r2SCAN+rVV10 predicts that NaLiBeI4 (space group I-4) has a formation energy of -1.05 eV/atom.

r2SCAN+rVV10 gives AgBaP (space group P6_3/mmc) a formation energy of -0.89 eV/atom.

r²SCAN predicts that AsHSr (space group Cmcm) has a formation energy of -0.81 eV/atom.

GGA-PBEsol gives As2GeHf3Ru3 (space group P-62m) a formation energy of -0.83 eV/atom.

r²SCAN gives RbCd(NO2)3 (space group R3) a formation energy of -0.71 eV/atom.

r²SCAN predicts that RbHClF (space group Pmn21) has a formation energy of -1.95 eV/atom.

rev-vdW-DF2 predicts that H3NaSe2 (space group P2_1) has a formation energy of -0.23 eV/atom.

r2SCAN+U+rVV10 gives Br6Cs2Mn (space group Fm-3m) a formation energy of -1.37 eV/atom.

r2SCAN+rVV10 predicts that ILiO3Sb2 (space group P321) has a formation energy of -1.47 eV/atom.

r²SCAN predicts that HgO5Te2 (space group Pbcn) has a formation energy of -0.87 eV/atom.

r²SCAN predicts that Hf2CP (space group P63/mmc) has a formation energy of -1.24 eV/atom.

r²SCAN predicts that Ca3Hg4Mg (space group Im-3m) has a formation energy of -0.48 eV/atom.

r2SCAN+rVV10 predicts that As3Sr2Y3 (space group I4/mmm) has a formation energy of -1.32 eV/atom.

GGA-PBEsol gives BrCs4N9 (space group Im-3) a formation energy of -0.44 eV/atom.

r2SCAN+rVV10 predicts that KPb (space group R-3m) has a formation energy of -0.12 eV/atom.

r²SCAN gives A15 Cr3Pt (space group Pm-3n) (no spin) a formation energy of 0.21 eV/atom.